formula; symmetry; system; functional; result
monoclinic Cd2Mg3Ag2I12; P2/m; (101) slab; r²SCAN; surface energy per unit area 0.12 J/m^2
TiNi2Pt; Cmcm; neutral Ni vacancy; r²SCAN; change in net magnetic moment per vacancy 0.00 Bohr magnetons